Calculated properties

With RPBE on rescaled r²SCAN geometries, we obtain for an isolated [100] wire in vacuum, 1.01 nm in diameter, of cubic Mo (Im-3m, cubic) (16 atoms per unit cell) (remark: this method missed its lab check on elements' work functions) a work function Φ of 3.88 eV.